unsupported 5-cation-layer (111) slab cleaved from ferroelectric o-ZrO2 (Pca21), polar axis c, 1×2 cell, with 3 × (OH⁻ added on the positive face and H⁺ added on the negative face) per 92 Å² cell by r2SCAN+rVV10 (remark: not checked against measurements; sensitive to the arrangement of H; the k-mesh can miss a band edge) -> ionization energy at the positive polar face 6.37 eV, ionisation potential at the negatively polarised face 5.70 eV, χ (P⁺ surface) 2.47 eV, EA (negative polar face) 1.81 eV, calculated energy gap (counting any surface states) 3.9 eV
slab model of the tetragonal Hf0.5Zr0.5O2 (110) surface (P42/nmc, free-standing, 6 cation layers), indexed on a 3.6 × 3.6 × 5.2 Å cell, Hf and Zr in alternate planes, with 1 HCl taken up on each face per 26 Å² cell by one-shot HSE06 on r2SCAN+rVV10 orbitals and geometries (remark: not checked against measurements; it may have no barrier to the lower form; sensitive to the arrangement of H; only metastable; the k-mesh can miss a band edge) -> ionization energy averaged over both surfaces 7.91 eV, χ (mean of both faces) 2.59 eV, calculated energy gap (counting any surface states) 5.3 eV
m-HfO2 (001) slab in vacuum (P21/c, 2 cation layers), with 2 × (O replaced by 2 F) on each face per 26 Å² cell by HSE06 on r2SCAN+rVV10 geometries (remark: this method missed its lab check; the k-mesh can miss a band edge) -> average bulk-referenced IP of the two surfaces 10.51 eV
unsupported orthorhombic TiO2(110) film (α-PbO2 type, Pbcn, 5 cation layers), indexed on a 4.5 × 5.5 × 4.9 Å cell, bare by one-shot HSE06 on r2SCAN+rVV10 orbitals and geometries (remark: this method missed its lab check; the k-mesh can miss a band edge) -> average bulk-referenced IP of the two surfaces 8.19 eV